MnInPaO6 (P312)
functional: hybrid DFT (HSE06)
computed band gap: 3.51 eV

C12H9Br3N2Zn (P-1)
functional: r2SCAN+rVV10
computed band gap: 2.07 eV